Calculated properties

reaction Sc(Me-amd)Cp2* → ScCp2* + Me-amd* on Al/Sc-terminated Al3Sc(111) precovered with 2.0 (Cp) per nm², 2.03 nm² cell, Me-amd: N,N'-dimethylacetamidinate
functional: r²SCAN+rVV10//rev-vdW-DF2
remark: the same calculation in rev-vdW-DF2 missed its lab check on clean surfaces' barriers; the barrier may be too high, as the path starts above the reactants' lowest state; the layer rearranges into a higher form than its reference, and a lower one may exist; DFT didn't follow the whole path
activation barrier relative to the adsorbed reactant: 2.84 eV
transition-state energy relative to the gas-phase reactant: 1.79 eV

the reaction Ni(iPr-amd)2* → Ni(CH3CH(CH3)NC(CH2)NCH(CH3)CH3)(iPr-amd)* + H* on Ni/Si-terminated NiSi(111) precovered with 1.3 N(CH3)2 per nm², 1.54 nm² cell, iPr-amd: N,N'-diisopropylacetamidinate
functional: RPBE//rev-vdW-DF2
remark: the layer rearranges into a higher form than its reference, and a lower one may exist; the reactant is unbound in this method, so this means little
activation barrier relative to the adsorbed reactant: 1.35 eV

dissociation of adsorbed HCOOH to adsorbed HCO and OH on the Mo(110) surface with PF3 preadsorbed at a coverage of 3.6 nm⁻², 1.12 nm² surface supercell
functional: r²SCAN+rVV10//rev-vdW-DF2
remark: the same calculation in rev-vdW-DF2 missed its lab check on clean surfaces' barriers
activation barrier relative to the adsorbed reactant: 0.35 eV
reverse barrier referenced to the products adsorbed separately: 1.89 eV
change in transition-state energy from the clean surface, with both energies relative to the gas: -0.09 eV

IrCl(CO)3* → Ir(CO)3* + Cl* elementary reaction on Si-terminated IrSi ((011) facet, axes b < a < c) with an I precoverage of 7.6 per nm², 1.57 nm² surface supercell
functional: optB88-vdW//rev-vdW-DF2
remark: the same calculation in rev-vdW-DF2 missed its lab check on clean surfaces' barriers; the saddle has no imaginary mode on a rigid slab; the layer rearranges into a higher form than its reference, and a lower one may exist
activation barrier relative to the adsorbed reactant: 2.62 eV
transition-state energy relative to the gas-phase reactant: 1.88 eV

splitting of CHC(CF3)(O)O* into co-products CF3C(O)O* and CH* on the (100) face of iridium
functional: optB88-vdW//rev-vdW-DF2
remark: the same calculation in rev-vdW-DF2 missed its lab check
activation barrier relative to the adsorbed reactant: 0.57 eV

dissociation of adsorbed (CH3)2NNH2 to adsorbed N(CH3)2 and NH2 on the Ru(0001) surface with C2H5 preadsorbed at a coverage of 4.9 nm⁻², 1.02 nm² surface supercell
functional: r²SCAN+rVV10//rev-vdW-DF2
remark: the same calculation in rev-vdW-DF2 missed its lab check on clean surfaces' barriers; the layer has a lower arrangement that the search missed; the barrier may be too high, as the path starts above the reactants' lowest state; the search may have missed a lower arrangement of the layer
activation barrier relative to the adsorbed reactant: 0.84 eV
change in transition-state energy from the clean surface, with both energies relative to the gas: 1.37 eV

reaction SiBrN(CH3)2* → N(CH3)2* + SiBr* on Mo/Si-terminated tetragonal MoSi2(110)
functional: rev-vdW-DF2
remark: this method missed its lab check
activation barrier relative to the adsorbed reactant: 0.87 eV

the reaction AlH(CH3O)* → Al(CH3O)* + H* on Al-terminated D023-ZrAl3(110)
functional: optB88-vdW//rev-vdW-DF2
remark: the same calculation in rev-vdW-DF2 missed its lab check
activation barrier relative to the adsorbed reactant: 0.62 eV

the reaction Si2H6* → SiH3SiH2* + H* on Si-terminated tetragonal WSi2(112) precovered with 8.0 Cl per nm², 1.24 nm² cell
functional: RPBE//rev-vdW-DF2
remark: the surface itself rearranges; the layer has a lower arrangement that the search missed; the saddle has no imaginary mode on a rigid slab; may include a further rebuilding of the surface; the reactant is unbound in this method, so this means little
activation barrier relative to the adsorbed reactant: 1.50 eV

the reaction H2* → 2 H* on Ru/Si-terminated CsCl-type RuSi(110) precovered with 14.4 H per nm², 0.97 nm² cell
functional: rev-vdW-DF2
remark: this method missed its lab check on clean surfaces' barriers; getting through the layer probably has a higher barrier
activation barrier relative to the adsorbed reactant: 0.05 eV
reverse barrier referenced to the products adsorbed separately: 0.09 eV
transition-state energy relative to the gas-phase reactant: -0.01 eV

reaction Rh(EtCp)(chd)* → Rh(chd)* + (EtCp)* on Rh(211) precovered with 7.3 CO per nm², 1.78 nm² cell, chd: 1,3-cyclohexadiene
functional: optB88-vdW//rev-vdW-DF2
remark: the same calculation in rev-vdW-DF2 missed its lab check on clean surfaces' barriers; the barrier may be far too high, as the path may not begin at the reactant's lowest pose; a lower path may have been missed
activation barrier relative to the adsorbed reactant: 1.86 eV
transition-state energy relative to the gas-phase reactant: -0.97 eV

the reaction cyclo[CCHCHCHCHCH]* → cyclo[CCCHCHCHCH]* + H* on Si/Ti-terminated C54-TiSi2(131) (axes a < b < c)
functional: RPBE//rev-vdW-DF2
activation barrier relative to the adsorbed reactant: 1.02 eV

the reaction HCOO* → CO2* + H* on Pt(111)
functional: optB88-vdW//rev-vdW-DF2
remark: the same calculation in rev-vdW-DF2 missed its lab check
activation barrier relative to the adsorbed reactant: 1.09 eV

reaction SiF2CH3* → SiFCH3* + F* on Si-terminated ZrSi2(021) (axes c < a < b)
functional: optB88-vdW//rev-vdW-DF2
remark: the same calculation in rev-vdW-DF2 missed its lab check
activation barrier relative to the adsorbed reactant: 1.09 eV

the reaction Al(C2H5)3* → Al(C2H5)2* + C2H5* on Al-terminated RuAl(100) precovered with 2.5 acac per nm², 1.61 nm² cell, acac: acetylacetonate
functional: r²SCAN+rVV10//rev-vdW-DF2
remark: the same calculation in rev-vdW-DF2 missed its lab check on clean surfaces' barriers
activation barrier relative to the adsorbed reactant: 1.30 eV
transition-state energy relative to the gas-phase reactant: -0.16 eV

reaction HfH(cyclo[CCHCHCHCH])CpCl* → HfH(cyclo[CCHCHCHCH])(Cp)* + Cl* on Hf/N-terminated HfN(100)
functional: optB88-vdW//rev-vdW-DF2
remark: the same calculation in rev-vdW-DF2 missed its lab check
activation barrier relative to the adsorbed reactant: 0.25 eV